First-principles data

Formula & Functional & Energy from the start [eV] \\
\hline
Cu: the Cu(111) surface with 2 C and 3 O added, structure 8e3914 & PBEsol & -0.90 \\